DFT results

TaC in Fm-3m, free-standing 0.64 nm thick (111) film, 5 atomic layers, both faces Ta-terminated, 300 K, current along [1-21] by DFT-r2SCAN (remark: not checked against measurements) → ballistic conductance per width G/W at -0.2 eV relative to the Fermi level 8.22 G₀/nm, ballistic conductance per width G/W at -0.1 eV relative to the Fermi level 7.16 G₀/nm, ballistic conductance per width G/W at +0.1 eV relative to the Fermi level 6.23 G₀/nm, ballistic conductance per width G/W at +0.2 eV relative to the Fermi level 5.94 G₀/nm
wurtzite AlN in P63mc, Y on Al's site next to interstitial H, charge +1, atom: Y with 5 N at 2.15 to 2.88 Å, part of the defect by r2SCAN ΔSCF (remark: such values missed their lab check, which had only other elements) → Y 3d binding energy minus that of yttrium substituting for aluminum in charge state 0 1.10 eV, Y 3d initial-state CLS vs. Y_Al (q = 0) 1.09 eV, final-state relaxation contribution to the Y 3d BE shift (reference: Y on the Al sublattice at charge 0) 0.01 eV
reaction AlBrCl* → AlCl* + Br* on D023-ZrAl3(110) by non-spin-polarized r2SCAN+rVV10//rev-vdW-DF2 in VASP (remark: the same calculation in rev-vdW-DF2 missed its lab check; these minima needn't be the lowest) → forward reaction barrier relative to the local minimum directly before the TS 0.220 eV, barrier of the reverse reaction from the nearest minimum on the product side of the transition state 0.180 eV
PtAl2 in Fm-3m, fluorite-type structure, under a constant hydrostatic pressure of 8 GPa, in tension along [111], other stresses relaxed, stress and strain counted from the hydrostatic state by DFT-r2SCAN → relative change in volume ΔV/V0 under 1% tensile strain 0.3 %, relative change in volume ΔV/V0 under 2.5% tensile strain 0.6 %, relative change in volume ΔV/V0 under 5% tensile strain 1.2 %, relative change in volume ΔV/V0 under 7.5% tensile strain 1.7 %